Si (elemental silicon), defect pair of a substitutional arsenic atom and a substitutional platinum atom, charge 0, spin 1/2, about Cs symmetry, nucleus: Si with 4 Si at 2.35 to 2.39 Å, 3.79 Å from the atom with the most spin, mean of 2 alike | HSE | N↑ − N↓ in the atom's Voronoi cell 0.023 electrons | spin-up minus spin-down s occupation in the atom's PAW sphere 0.003 electrons | p contribution to the site's PAW-sphere spin magnetisation 0.008 electrons
monoclinic hafnium dioxide, hafnium self-interstitial, charge +3, spin 1/2, about C1 symmetry, nucleus: Hf with 7 O at 2.06 to 2.19 Å, 3.28 Å from the atom with the most spin | HSE | N↑ − N↓ in the atom's Voronoi cell 0.005 electrons | d-projected spin magnetization within the atom's PAW sphere 0.004 electrons
4H-carborundum, defect pair of nitrogen replacing carbon and a silicon vacancy, 4H polytype, charge 0, spin 3/2, on the hexagonal site of C and the quasi-cubic site of Si, about Cs symmetry, nucleus: C with 3 Si at 1.84 Å, with the most spin, mean of 3 alike | r²SCAN on HSE06 geometries (remark: a state with opposed spins is lower; not HSE06's ground state) | N↑ − N↓ in the atom's Voronoi cell 0.751 electrons